DFT results

r2SCAN + one-dimensional multiphonon theory with HSE06 coupling predicts that a vacancy on the N sublattice paired with a H interstitial ($\mathrm{V_{N}}$–$\mathrm{H_{i}}$) in GaN (net spin 0 μB at charge +2 and 1 μB at charge +1) (remark: one charge is never the lowest (negative U); one vibration describes it poorly; such values missed their lab check badly, and real capture can be far faster) has a direct MPE hole capture cross section at 300 K (initial charge +1) of 9.8e-20 cm².
HSE06 + one-dimensional multiphonon theory gives interstitial Ta in monoclinic HfO2 [P21/c] (net spin 1 μB at charge +2 and 0 μB at charge +1) (remark: other routes probably dominate; near or past the s-wave limit, so it only shows fast capture; such values missed their lab check badly, and real capture can be far faster) a direct MPE electron capture cross section at 300 K (initial charge +2) of 2e-15 cm², a direct MPE electron capture cross section at 150 K (initial charge +2) of 1.5e-15 cm², a direct MPE electron capture cross section at 450 K (initial charge +2) of 3.7e-15 cm², a direct multiphonon rate coefficient for electron capture at T = 300 K into the defect with initial charge q = +2 of 1.9e-08 cm³/s and an E$_{a}$ of the electron capture cross section around 300 K, defect initially in charge state +2 of 0.03 eV.
HISS + one-dimensional multiphonon theory with HSE06 coupling predicts that a K interstitial ($\mathrm{K_{i}}$) in α-quartz SiO$_{2}$ [P3$_{2}$21, #154] (net spin 1 μB at charge 0 and 0 μB at charge -1, in a metastable form at charge 0) (remark: one charge is never the lowest (negative U); near or past the s-wave limit, so it only shows fast capture; depends on where the coupling is taken; such values missed their lab check badly, and real capture can be far faster) has a direct MPE electron capture cross section at 300 K (initial charge 0) of 3.3e-14 cm².
HSE06 + one-dimensional multiphonon theory predicts that Ru on Zr's site in monoclinic ZrO2 [P21/c] (net spin 3 μB at charge +1 and 2 μB at charge 0) (remark: the host also self-traps holes; such values missed their lab check badly, and real capture can be far faster) has a direct MPE hole capture cross section at 300 K (initial charge 0) of 3.7e-19 cm², a direct MPE hole capture cross section at 150 K (initial charge 0) of 2.2e-19 cm², a direct MPE hole capture cross section at 450 K (initial charge 0) of 9e-19 cm², a direct multiphonon rate coefficient for hole capture at T = 300 K into the defect with initial charge q = 0 of 2.4e-12 cm³/s and an E$_{a}$(σ$_{p}$) near 300 K, q = 0 before capture of 0.04 eV.
DD-r2SCAN + one-dimensional multiphonon theory with HSE06 coupling gives Mg on Si's site next to a vacancy of N in beta-Si3N4 [P63/m] (on the N site with 3 Si neighbours at a mean 1.73 Å, net spin 0 μB at charge +1 and 1 μB at charge 0) (remark: one charge is never the lowest (negative U); from an extrapolated curve; other routes probably dominate; such values missed their lab check badly, and real capture can be far faster) a direct MPE hole capture cross section at 300 K (initial charge 0) of 1e-16 cm².
r2SCAN + one-dimensional multiphonon theory with HSE06 coupling predicts that B on Si's site next to a vacancy of Si in 4H-SiC [P63mc] (on the hexagonal site of Si and the hexagonal site of Si, net spin 1 μB at charge 0 and 0 μB at charge -1) (remark: the same atoms are lower as another defect; may be a broken-symmetry spin state; the spin is unsure; from an extrapolated curve; other routes probably dominate; near or past the s-wave limit, so it only shows fast capture; such values missed their lab check badly, and real capture can be far faster) has a direct MPE hole capture cross section at 300 K (initial charge -1) of 4e-14 cm².
HSE06 + one-dimensional multiphonon theory gives P on O's site in alpha-Al2O3 [R-3c] (net spin 0 μB at charge +3 and 1 μB at charge +2, in a metastable form at charge +3) (remark: it has rearranged away from the named sites; one charge is never the lowest (negative U); other routes probably dominate; depends on where the coupling is taken; such values missed their lab check badly, and real capture can be far faster) a direct MPE electron capture cross section at 300 K (initial charge +3) of 4.5e-21 cm², a direct MPE electron capture cross section at 150 K (initial charge +3) of 3.9e-21 cm², a direct MPE electron capture cross section at 450 K (initial charge +3) of 1.1e-20 cm², a direct multiphonon rate coefficient for electron capture at T = 300 K into the defect with initial charge q = +3 of 8.4e-14 cm³/s and an E$_{a}$ of the electron capture cross section around 300 K, defect initially in charge state +3 of 0.04 eV.
DD-r2SCAN + one-dimensional multiphonon theory with HSE06 coupling gives a Ge interstitial ($\mathrm{Ge_{i}}$) in Si (net spin 0 μB at charge +2 and 1 μB at charge +1) (remark: one charge is never the lowest (negative U); other routes probably dominate; such values missed their lab check badly, and real capture can be far faster) a direct MPE hole capture cross section at 300 K (initial charge +1) of 1.7e-19 cm².
r2SCAN + one-dimensional multiphonon theory with HSE06 coupling gives In-site Hf paired with a vacancy on the O sublattice ($\mathrm{Hf_{In}}$–$\mathrm{V_{O}}$) in ZnGaInO$_{4}$ [P2/m, #10] (with its cations ordered, on the In site with 6 O neighbours at a mean 2.19 Å and the O site with 3 In + 1 Zn neighbours at a mean 2.12 Å, net spin 1 μB at charge +2 and 0 μB at charge +1, in a metastable form at charge +2) (remark: one charge is never the lowest (negative U); the pair isn't bound at some charges; one vibration describes it poorly; from an extrapolated curve; other routes probably dominate; such values missed their lab check badly, and real capture can be far faster) a direct MPE hole capture cross section at 300 K (initial charge +1) of 6.8e-20 cm².
HSE06 + one-dimensional multiphonon theory predicts that Ga-site Hg ($\mathrm{Hg_{Ga}}$) in monoclinic Ga$_{2}$O$_{3}$ (on the Ga site with 6 O neighbours at a mean 2.00 Å, net spin 1 μB at charge 0 and 0 μB at charge -1) (remark: the host also self-traps holes; from an extrapolated curve; other routes probably dominate; near or past the s-wave limit, so it only shows fast capture; such values missed their lab check badly, and real capture can be far faster) has a direct MPE hole capture cross section at 300 K (initial charge -1) of 1.7e-15 cm², a direct MPE hole capture cross section at 150 K (initial charge -1) of 1.4e-15 cm², a direct MPE hole capture cross section at 450 K (initial charge -1) of 2.6e-15 cm², a direct multiphonon rate coefficient for hole capture at T = 300 K into the defect with initial charge q = -1 of 1.1e-08 cm³/s and an E$_{a}$(σ$_{p}$) near 300 K, q = -1 before capture of 0.02 eV.
HISS + one-dimensional multiphonon theory with HSE06 coupling gives Hg on Si's site in zinc-blende SiGe [F-43m] (an ordered alloy, net spin 3 μB at charge +1 and 2 μB at charge 0) (remark: the spin is unsure; from an extrapolated curve; such values missed their lab check badly, and real capture can be far faster) a direct MPE hole capture cross section at 300 K (initial charge 0) of 3.2e-14 cm².
DD-r2SCAN + one-dimensional multiphonon theory with HSE06 coupling predicts that In-site vanadium in bixbyite In$_{2}$O$_{3}$ (on the In site with 6 O neighbours at a mean 2.19 Å, net spin 0 μB at charge +2 and 1 μB at charge +1) (remark: the host also self-traps holes; the repulsion is overstated; such values missed their lab check badly, and real capture can be far faster) has a direct MPE hole capture cross section at 300 K (initial charge +1) of 2.2e-23 cm².
HSE06 + one-dimensional multiphonon theory predicts that a substitutional Au impurity ($\mathrm{Au_{Ge}}$) in Ge (net spin 0 μB at charge +1 and 1 μB at charge 0) (remark: the spin is unsure; from an extrapolated curve; such values missed their lab check badly, and real capture can be far faster) has a direct MPE hole capture cross section at 300 K (initial charge 0) of 5.5e-14 cm², a direct MPE hole capture cross section at 150 K (initial charge 0) of 8.2e-14 cm², a direct MPE hole capture cross section at 450 K (initial charge 0) of 4.1e-14 cm², a direct multiphonon rate coefficient for hole capture at T = 300 K into the defect with initial charge q = 0 of 1e-06 cm³/s and an E$_{a}$(σ$_{p}$) near 300 K, q = 0 before capture of -0.02 eV.